DFT results

[DFT-r2SCAN] Ca2Pt3Al9 in Cmcm: bulk modulus B = 117 GPa
[DFT-r2SCAN] Zr3Fe7ZnAl in R3m: density of states at the Fermi level = 0.46 per eV per atom
[r2SCAN+U shifted to the HSE06 gap] Ba2CeReO6 in C2/m: refractive index in the long-wavelength limit = 2.63, electronic part of the relative permittivity (ε_el) = 6.93, index of refraction n for 589 nm light = 3.13, long-wavelength Δn = 0.104, Δn at 589 nm = 1.426, direct absorption onset at α = 1 μm⁻¹ = 1.50 eV
[r2SCAN with spin–orbit coupling] Ba2I3Br in C2/m: band gap E_g including spin-orbit coupling (r2SCAN) = 4.04 eV
[DFT-r2SCAN] Hf4PdGa3 in Pmm2: average Bader volume of Hf = 15.7 Å^3, average Bader volume of Pd = 23.8 Å^3, average Bader volume of Ga = 20.8 Å^3
[r2SCAN+rVV10] Fr2NaEuI6 in Fm-3m: Eu 5d partial density of states at the Fermi level per eV per Eu atom = 0.011, Eu 4f partial density of states at the Fermi level per eV per Eu atom = 1.52, I 5p partial density of states at the Fermi level per eV per I atom = 0.74
[DFT-r2SCAN] La8CoIr2 in C2/m: R(450 nm) = 49 %, R(550 nm) = 58 %, R(633 nm) = 62 %, R(650 nm) = 62 %
[r2SCAN+U] RbCeBe2Cl8 in R-3: μ_Ce = 1.00 μ_B
[r2SCAN+U] Ni2GaO4 in Fd-3m: average Bader volume of Ni = 7.8 Å^3, average Bader volume of Ga = 8.9 Å^3, average Bader volume of O = 11.2 Å^3
[DFT-r2SCAN] Sr3Pt2Ga3 in Cmcm: density of states at the Fermi level = 0.51 per eV per atom
[r2SCAN+rVV10] C3H5BrCuN3S in P21/c: average Bader volume of Cu = 14.0 Å^3, average Bader volume of C = 8.5 Å^3, average Bader volume of N = 13.2 Å^3, average Bader volume of H = 5.6 Å^3, average Bader volume of S = 24.6 Å^3, average Bader volume of Br = 36.0 Å^3
[r2SCAN+rVV10] C7H7NO3 in P-1: first-neighbor distance r(H–N) = 1.03 Å, first-neighbor distance r(C–H) = 1.08 Å, first-neighbor distance r(C–O) = 1.22 Å, first-neighbor distance r(C–N) = 1.35 Å, smallest carbon–carbon separation d_min = 1.39 Å
[DFT-r2SCAN] Y4CuSeS2 in P2/m: elastic tensor component C46 = 20.7 GPa
[DFT-r2SCAN] Mg2RhIr in Fm-3m: lightness in the CIE L*a*b* color space = 80, colour parameter a* = 3, CIELAB b* = 9, C* = 9
[DFT-r2SCAN] Li3Au4Al in I4/mmm: 5d-projected electron count per Au site in the occupied bands = 9.8, centre of gravity of the occupied Au 5d states with respect to the Fermi energy = -4.87 eV, 3p-projected electron count per Al site in the occupied bands = 2.6, centre of gravity of the occupied Al 3p states with respect to the Fermi energy = -4.05 eV
[DFT-r2SCAN] V5Se4 in C2/m: largest sphere-integrated spin magnetic moment = 2.17 μ_B